Calculated properties

| Compound | Space group | System | Method | Free-to-bound emission linewidth at 300 K (hole capture in charge state 0) [eV] |
|---|---|---|---|---|
| Hf1 Li2 O3 | C2/c, #15 | Cl substitutional on O (Cl(O)), Wyck. 8f, x/a = 0.23, y/b = 0.42, z/c = 0.51 | r2SCAN with HSE06 band edges | 0.74 |